compound, case, functional, remark, result
reaction Rh(CH2CHCHCH2)(Cp)* → Rh(CH2CHCHCH)(Cp)* + H* on Rh(111) precovered with 5.7 NH per nm², 1.57 nm² surface supercell, harmonic transition-state theory on rev-vdW-DF2, "this method missed its lab check on clean surfaces' barriers; an adsorbate's ring lies on the surface, and has nearly left its metal; an adsorbed state may be short-lived; may be too fast, as any rise to the separated fragments isn't counted", "log10(k1/s⁻¹), forward step, T = 200 °C 5.3; log10(k1/s⁻¹), forward step, T = 300 °C 6.7; log10(k1/s⁻¹), forward step, T = 400 °C 7.6"
a-Ga-Zn-O (cation ratio Ga:Zn = 1:5), "O atom (bonded to 2 Ga and 2 Zn; 3.13 Å from the defect) at an O vacancy holding one H (charge +1; as H on metal; the missing O was bonded to 1 Ga and 2 Zn; nearest metals Zn at 1.7 Å, Zn at 1.8 Å, Ga at 2.9 Å, Zn at 3.0 Å and Zn at 3.5 Å)", LAK on r2SCAN geometries, such values missed their lab check; a learned potential made the glass, ¹⁷O NMR quadrupolar coupling parameter C_Q -1.66 MHz
hexagonal lanthana, "nearest-neighbor V_La–Hf_La pair, most stable configuration of each charge state", HSE06, the supercell may bias an open shell's anisotropy; not checked against measurements, "change in formation energy per unit tensile biaxial strain in the (001) plane for charge state -3 with the Fermi level at the valence band maximum -148 meV/%; minimum ∂E_form/∂ε over orientations, uniaxial tension along [100] with lateral relaxation, charge state -3, Fermi level at Ev -48 meV/%; max ∂E_form/∂ε for [100] uniaxial stress, tension positive, maximum taken over orientations, charge state q = -3, εF = VBM -12 meV/%"
transition state 3 for aqueous-phase rupture of the Si–N bond by HF2⁻ in a SiF3-N(SiH3)2 cluster representing silicon nitride, "6 further explicit waters, etchant at 1 mol/L, associative path; at this point: 2 H transfers", ωB97M-V/SMD//B3LYP-D4, -, Wiberg bond index (WBI) for the Si-N bond to the departing group 0.53; intrinsic atomic orbital partial charge on the central silicon atom 1.95 e; intrinsic atomic orbital (IAO) charge of the departing nitrogen -1.30 e
amorphous In-Ga-Zn oxide (In:Ga:Zn = 1:2:1), "O atom (bonded to 1 In and 2 Ga; 3.22 Å from the defect) at interstitial H (charge -1; as a hydroxyl; nearest metals Ga at 2.3 Å, Ga at 2.4 Å, In at 2.5 Å, Ga at 2.6 Å and In at 2.9 Å)", r2SCAN, "not checked against measurements; a learned potential made the glass; metals trap two of the electrons, and in HSE06 such forms are almost never as stable as charge +1; includes a lasting rearrangement of the glass; without the cell's charged background, about 0.2 eV higher per unit of positive charge; with the core hole its sign may differ", O 1s XPS binding energy shift (initial-state approximation) referenced to the mean of all O sites in the defect-free film 0.39 eV; initial-state O 1s core-level binding energy shift relative to the same atom in the defect-free structure -0.18 eV
amorphous In-Zn oxide (In:Zn = 1:1), "In atom (bonded to 6 O and 1 H; to 6 O without the defect; 2.04 Å from the defect) at interstitial H (charge -1; as H on metal; nearest metals Zn at 1.6 Å, In at 2.0 Å, In at 2.7 Å, Zn at 2.7 Å and Zn at 2.8 Å)", r2SCAN, "not checked against measurements; a learned potential made the glass; usually not the lowest form at this charge; includes a lasting rearrangement of the glass; without the cell's charged background, about 0.2 eV higher per unit of positive charge; with the core hole its sign may differ", In 1s XPS binding energy shift (initial-state approximation) referenced to the mean of all In sites in the defect-free film 0.15 eV; initial-state In 1s core-level binding energy shift relative to the same atom in the defect-free structure 0.58 eV
"Mo(110) + 0.5 ML O (3-fold hollow, 2×1)", "one impact of a neutral 50 eV Ar atom, incident along the normal, on a line that passes 0.97 Å from Mo 0.1 Å below the top and 1.70 Å from Mo at the top, slab at 0 K, depths below the host's highest atom, negative above it", r2SCAN molecular dynamics, "one trajectory, not a mean", increase in potential energy at t = 0.8 fs -0.04 eV; increase in potential energy at t = 5 fs -0.02 eV; increase in potential energy at t = 9.2 fs 0.24 eV; increase in potential energy at t = 13.4 fs 1.51 eV; increase in potential energy at t = 17.8 fs 8.75 eV; increase in potential energy at t = 21.8 fs 24.35 eV
hydrogen-free a-SiOC containing 9 at.% carbon (Si42C10O64 cell), "reaction Si-C + HBr → Si-Br + H-C of one molecule with one Si-C bond, r(Si–C) = 1.88 Å, one bond selected for low ETS, attacked Si CN = 2 (O) + 2 (C), leaving C CN = 4 (Si), θ(Si–C–Si) = 87°/109°/139° to this bond", transition-state theory on r2SCAN+rVV10, "not checked against measurements; the glass is a bond-switching model; rough, as the saddle's unstable mode wasn't resolved; no tunnelling or back reaction", base-10 logarithm of the ZPE-inclusive rate prefactor in s⁻¹ at 900 °C 11.4
pristine Ta(110), "ordered monolayer of the phosphonic acid C6H2F5O3P (R-PO(OH)2 → RPO3H* + ½ H2, R = pentafluorophenyl), coverage 4.35 molecules nm⁻², 2 per surface cell", rev-vdW-DF2, this kind of calculation missed its lab check, "ML thickness (top atom of uncoated substrate to top atom of film, leaving out H) 8.8 angstrom"
the gas-phase ion-pair formation e⁻ + Sb(NCO)3 → Sb(NCO)2⁺ + NCO⁻ + e⁻, -, r2SCAN-D4//ωB97X-D3(BJ), not checked against measurements, 0 K thermochemical threshold energy 7.90 eV
reaction Al(EtCp)(CH3)2* → Al(EtCp)(CH3)* + CH3* on Al-terminated NiAl(100), -, harmonic transition-state theory on optB88-vdW//rev-vdW-DF2, the same calculation in rev-vdW-DF2 missed its lab check on barriers, common logarithm of the reaction probability per molecule striking the surface from the gas at 300 °C 0.0
"hydroxylated m-HfO2(-111) slab, 2.3 OH nm⁻² terminal and 2.3 OH nm⁻² bridging", "recoil ejection of OH from the surface, 8.009 eV center-of-mass recoil of OH along the outward normal, with its O atom 1.22 Å below the highest atom and 2 O-Hf bonds to the substrate, cell area 1.31 nm², T = 0 K, one trajectory", r2SCAN molecular dynamics, -, maximum atomic displacement in the slab as the OH clears the surface 0.60 angstrom
SiHCl3 adsorbate on a substrate-free WS2 monolayer, 0.72 intact molecules per nm², r2SCAN+rVV10, -, shortest non-bonded adsorbate Cl to surface S distance 3.72 angstrom; largest Δr(Si–Cl) upon adsorption 0.001 angstrom; largest Δr(Si–H) upon adsorption 0.000 angstrom
glassy GeSe2, "reaction Ge-Se + H2O → Ge-OH + H-Se of one molecule with one Ge-Se bond, lowest of all such bonds tested", r2SCAN+rVV10, this method missed its lab check on reaction energies; a learned potential made the glass, energy of the product minus that of the free molecule plus the empty glass -0.27 eV
AsO2(C2O4)(OH)²⁻ (aq), "distorted tetrahedral, singlet, ligand bound by 1 carboxyl O; ligand, in any protonation state: oxalate", ωB97M-V/SMD//B3LYP-D4 with no outer waters, -, Wiberg bond order of the As–O(carboxyl) bond 0.53; lowest As–oxo Wiberg bond index 1.15; largest Wiberg index of the As–oxido bonds 1.16; WBI(As–OH) 0.72
aqueous cleavage of the Si-O bond of Si(OH)2-O in the ring Si(OH)2O(Si(OH)2O) (a cluster model of strained SiO2) by water (helped by H3PO4), "plus 3 explicit H2O, etchant conc. 1 M, proceeding associatively", ωB97M-V/SMD//B3LYP-D4, this method missed its lab check, "Gibbs free energy of the second transition state (H transfer) relative to the separated reactants at 25 °C 22.9 kJ/mol; relative Gibbs energy of the adduct INT2 (25 °C, separated reactants as zero) 22.4 kJ/mol"